{"compound": "Bi6MoO12", "space_group": "R-3, no. 148", "method": "HSEsol", "calculated widest gap near the Fermi level [eV]": 2.823, "calculated gap between filled and empty levels [eV]": 2.823}
{"compound": "SrMg2AuGa", "space_group": "I4mm", "system": "Zn substituting for Mg, 1 in 10", "method": "HSE06", "density of states within about 0.4 eV of the Fermi level [states/eV per atom]": 0.479}